Simulation summary

[r²SCAN] Mg3Zn intermetallic in Pm-3m: density of states within about 0.2 eV of the Fermi energy = 0.377 states/eV per atom, Fermi-surface average of vF = 11.15 10⁵ m/s
[PBEsol] Zr2FeNi3 intermetallic in R-3m: density of states within about 0.2 eV of the Fermi energy = 1.110 states/eV per atom, spin polarization ratio near the Fermi energy = -32.90 %
[GFN1-xTB (tight binding)] AsB4N2P in P1, +2% [001] uniaxial strain, lateral dimensions fixed: density of states within about 0.2 eV of the Fermi energy = 0.221 states/eV per atom, elastic strain energy = 5.301 meV atom⁻¹, uniaxial stress σ (positive in tension) = 8.109 GPa
[PBEsol] MoW2NbC4 (molybdenum tungsten niobium carbide) in Pmm2, at p = 5 GPa: density of states within about 0.2 eV of the Fermi energy = 0.356 states/eV per atom
[PBE] TiCoGa5 in P4/mmm: density of states within about 0.2 eV of the Fermi energy = 0.440 states/eV per atom
[r²SCAN] TaRhIrCo in Pmmm: density of states within about 0.2 eV of the Fermi energy = 0.524 states/eV per atom, Fermi-surface average of vF = 4.373 10⁵ m/s
[PBEsol] FePtNi4 intermetallic in P3m1, (0001)-plane biaxial strain: -0.5%: density of states within about 0.2 eV of the Fermi energy = 1.386 states/eV per atom, spin polarization ratio near the Fermi energy = -72.69 %, highest spin magnetic moment among all atomic sites = 2.497 μ_B, elastic strain energy = 0.730 meV atom⁻¹, average in-plane stress (tensile positive) = -2.323 GPa
[PBEsol] PtNiGeSi in Pm, +3% biaxial strain in the (001) plane, other dimensions held: density of states within about 0.2 eV of the Fermi energy = 0.362 states/eV per atom
[PBEsol] AlAg intermetallic in R-3m: density of states within about 0.2 eV of the Fermi energy = 0.333 states/eV per atom, Fermi-surface average of vF = 9.796 10⁵ m/s, Drude ħω_p (rms average over x, y and z) = 8.102 eV, Drude ħω_p (ab-plane component) = 8.554 eV, intraband plasma energy for polarisation parallel to the c axis = 7.111 eV, directionally averaged resistivity–mean free path product = 8.431 10⁻¹⁶ Ω m²
[WC] YC6 in Pm-3m: density of states within about 0.2 eV of the Fermi energy = 0.228 states/eV per atom
[r²SCAN] C2NbSb in P63mc, in the SbVC2 lattice: density of states within about 0.2 eV of the Fermi energy = 0.420 states/eV per atom
[PBE] WAg intermetallic in Cmmm: density of states within about 0.2 eV of the Fermi energy = 0.693 states/eV per atom, Fermi-surface average of vF = 5.621 10⁵ m/s
[PBEsol] ScNbC2 (scandium niobium carbide) in R-3m, (11-20)-plane biaxial strain: -2%: density of states within about 0.2 eV of the Fermi energy = 0.158 states/eV per atom, Fermi-surface average of vF = 5.257 10⁵ m/s, elastic strain energy = 15.70 meV atom⁻¹, average in-plane stress (tensile positive) = -11.13 GPa
[PBEsol] Ni3Al2 intermetallic in P4/mmm, (001)-plane biaxial strain: +1.5%: density of states within about 0.2 eV of the Fermi energy = 0.710 states/eV per atom, spin polarization ratio near the Fermi energy = -8.00 %, elastic strain energy = 3.111 meV atom⁻¹, average in-plane stress (tensile positive) = 2.779 GPa
[PBEsol] Co3PdSi4 (cobalt palladium silicide) in R3, (10-10)-plane biaxial strain: -1%: density of states within about 0.2 eV of the Fermi energy = 0.414 states/eV per atom, elastic strain energy = 2.732 meV atom⁻¹, average in-plane stress (tensile positive) = -3.838 GPa
[LDA] VPtSi in F-43m: density of states within about 0.2 eV of the Fermi energy = 0.883 states/eV per atom, Fermi-surface average of vF = 1.760 10⁵ m/s, spin polarization ratio near the Fermi energy = 79.49 %, highest spin magnetic moment among all atomic sites = 0.822 μ_B